Task: estimate the r²SCAN result for Sc3CrFe8 in R3m.
Answer: field gradient Vzz (Cr) 0.26 ×10²¹ V/m², field gradient's asymmetry (Cr) 0.00, quadrupole coupling size (Cr) 0.959 MHz and highest NQR line (Cr) 0.479 MHz

Q: What does r²SCAN give for Ga2Cu2Ni5 in C2/m?
A: The field gradient Vzz (Cu) is -1.45 ×10²¹ V/m², the field gradient's asymmetry (Cu) is 0.56, the quadrupole coupling size (Cu) is 7.70 MHz, the highest NQR line (Cu) is 4.05 MHz, the field gradient Vzz (Ga) is 3.97 ×10²¹ V/m² and the field gradient's asymmetry (Ga) is 0.40.

Q: What does r²SCAN give for InAgSc in P-62m?
A: The field gradient Vzz (Sc) is 0.73 ×10²¹ V/m², the field gradient's asymmetry (Sc) is 0.11, the quadrupole coupling size (Sc) is 3.86 MHz, the highest NQR line (Sc) is 0.826 MHz, the field gradient Vzz (In) is 7.65 ×10²¹ V/m² and the field gradient's asymmetry (In) is 0.97.

Task: estimate the r²SCAN result for Mn2Co2NiPtGa2 in P-4m2.
Answer: field gradient Vzz (Mn) 1.24 ×10²¹ V/m², field gradient's asymmetry (Mn) 0.76, quadrupole coupling size (Mn) 9.91 MHz, highest NQR line (Mn) 2.72 MHz, field gradient Vzz (Ni) -0.23 ×10²¹ V/m² and field gradient's asymmetry (Ni) 0.00

Task: estimate the r2SCAN+rVV10 result for beta-As2Te3 in R-3m.
Answer: field gradient Vzz (As) 1.39 ×10²¹ V/m², field gradient's asymmetry (As) 0.00, quadrupole coupling size (As) 10.5 MHz and highest NQR line (As) 5.24 MHz

Q: What does r²SCAN give for AuCu5Ge2 in I4/mmm?
A: The field gradient Vzz (Ge) is 3.08 ×10²¹ V/m², the field gradient's asymmetry (Ge) is 0.41, the quadrupole coupling size (Ge) is 14.6 MHz and the highest NQR line (Ge) is 2.40 MHz.

Task: estimate the r2SCAN+rVV10 result for ZnNa2K2As2 in R-3m.
Answer: field gradient Vzz (As) 5.52 ×10²¹ V/m², field gradient's asymmetry (As) 0.00, quadrupole coupling size (As) 41.5 MHz and highest NQR line (As) 20.7 MHz

Q: What does r²SCAN give for Ni3MnSr2Ge4 in P-4m2?
A: The field gradient Vzz (Sr) is 1.48 ×10²¹ V/m², the field gradient's asymmetry (Sr) is 0.01, the quadrupole coupling size (Sr) is 10.9 MHz, the highest NQR line (Sr) is 1.82 MHz, the field gradient Vzz (Mn) is 1.88 ×10²¹ V/m² and the field gradient's asymmetry (Mn) is 0.00.

Task: estimate the r2SCAN+rVV10 result for ScTlGeBr6 in P312.
Answer: field gradient Vzz (Tl) -1.64 ×10²¹ V/m², field gradient's asymmetry (Tl) 0.00, field gradient Vzz (Sc) -0.27 ×10²¹ V/m², field gradient's asymmetry (Sc) 0.00, quadrupole coupling size (Sc) 1.44 MHz and highest NQR line (Sc) 0.309 MHz

Task: estimate the r²SCAN result for NiYP in P-6m2.
Answer: field gradient Vzz (Y) 0.09 ×10²¹ V/m², field gradient's asymmetry (Y) 0.00, field gradient Vzz (Ni) 4.23 ×10²¹ V/m², field gradient's asymmetry (Ni) 0.00, quadrupole coupling size (Ni) 16.6 MHz and highest NQR line (Ni) 8.28 MHz

Task: estimate the r2SCAN+rVV10 result for C10H8Cl2I2N2Pt in C2/c.
Answer: field gradient Vzz (N) -3.56 ×10²¹ V/m², field gradient's asymmetry (N) 0.04, quadrupole coupling size (N) 1.76 MHz, highest NQR line (N) 1.34 MHz, field gradient Vzz (I) 116 ×10²¹ V/m² and field gradient's asymmetry (I) 0.08

Q: What does r²SCAN give for Al2Pd2La in I4/mmm?
A: The field gradient Vzz (La) is 8.36 ×10²¹ V/m², the field gradient's asymmetry (La) is 0.00, the quadrupole coupling size (La) is 41.6 MHz, the highest NQR line (La) is 8.92 MHz, the field gradient Vzz (Pd) is -2.38 ×10²¹ V/m² and the field gradient's asymmetry (Pd) is 0.00.

Q: What does r²SCAN give for PtPd5Sb2 in Pbam?
A: The field gradient Vzz (Sb) is 0.85 ×10²¹ V/m², the field gradient's asymmetry (Sb) is 0.18, the quadrupole coupling size (Sb) is 11.2 MHz and the highest NQR line (Sb) is 3.33 MHz.

Q: What does r²SCAN give for C15 Ir2La?
A: The field gradient Vzz (La) is 0.00 ×10²¹ V/m².

Task: estimate the r2SCAN+U result for MnBa2Si2O7 in P-421m.
Answer: field gradient Vzz (Ba) -8.20 ×10²¹ V/m², field gradient's asymmetry (Ba) 0.54, quadrupole coupling size (Ba) 46.8 MHz, highest NQR line (Ba) 24.5 MHz, field gradient Vzz (Mn) 5.93 ×10²¹ V/m² and field gradient's asymmetry (Mn) 0.00

Task: estimate the r²SCAN result for Ni17Y2 in R-3m.
Answer: field gradient Vzz (Y) 2.67 ×10²¹ V/m² and field gradient's asymmetry (Y) 0.00

Task: estimate the r²SCAN result for Cu4HfY in P4/mmm.
Answer: field gradient Vzz (Y) -0.56 ×10²¹ V/m², field gradient's asymmetry (Y) 0.00, field gradient Vzz (Hf) 4.95 ×10²¹ V/m², field gradient's asymmetry (Hf) 0.00, quadrupole coupling size (Hf) 404 MHz and highest NQR line (Hf) 86.5 MHz

Task: estimate the r²SCAN result for ScHfTaO6 in P42nm.
Answer: field gradient Vzz (Sc) 2.21 ×10²¹ V/m², field gradient's asymmetry (Sc) 0.15, quadrupole coupling size (Sc) 11.8 MHz, highest NQR line (Sc) 2.52 MHz, field gradient Vzz (Hf) 14.5 ×10²¹ V/m² and field gradient's asymmetry (Hf) 0.66

Task: estimate the r2SCAN+rVV10 result for MnNaFr2As2 in Ibam.
Answer: field gradient Vzz (Fr) -10.1 ×10²¹ V/m², field gradient's asymmetry (Fr) 0.46, field gradient Vzz (Na) 1.32 ×10²¹ V/m², field gradient's asymmetry (Na) 0.64, quadrupole coupling size (Na) 3.32 MHz and highest NQR line (Na) 1.77 MHz

Task: estimate the r²SCAN result for BiZn4Mg in F-43m.
Answer: field gradient Vzz (Mg) 0.00 ×10²¹ V/m², field gradient Vzz (Zn) -2.28 ×10²¹ V/m², field gradient's asymmetry (Zn) 0.00, quadrupole coupling size (Zn) 6.72 MHz, highest NQR line (Zn) 2.02 MHz and field gradient Vzz (Bi) 0.00 ×10²¹ V/m²

Q: What does r²SCAN give for Sr3MgAl8 in R3m?
A: The field gradient Vzz (Mg) is -0.21 ×10²¹ V/m², the field gradient's asymmetry (Mg) is 0.00, the quadrupole coupling size (Mg) is 0.992 MHz and the highest NQR line (Mg) is 0.298 MHz.

Task: estimate the r²SCAN result for La2Au4Al3Si in P-4m2.
Answer: field gradient Vzz (La) 5.29 ×10²¹ V/m², field gradient's asymmetry (La) 0.71, quadrupole coupling size (La) 26.3 MHz, highest NQR line (La) 5.34 MHz, field gradient Vzz (Si) -2.10 ×10²¹ V/m² and field gradient's asymmetry (Si) 0.00

Task: estimate the r2SCAN+rVV10 result for Cs2GeI2Br4 in I4/mmm.
Answer: field gradient Vzz (Cs) 1.05 ×10²¹ V/m², field gradient's asymmetry (Cs) 0.00, quadrupole coupling size (Cs) 0.087 MHz, highest NQR line (Cs) 0.019 MHz, field gradient Vzz (Ge) -1.71 ×10²¹ V/m² and field gradient's asymmetry (Ge) 0.00

Task: estimate the r²SCAN result for YHf2Fe9 in R-3m.
Answer: field gradient Vzz (Y) 4.50 ×10²¹ V/m², field gradient's asymmetry (Y) 0.00, field gradient Vzz (Hf) 4.45 ×10²¹ V/m², field gradient's asymmetry (Hf) 0.00, quadrupole coupling size (Hf) 363 MHz and highest NQR line (Hf) 77.7 MHz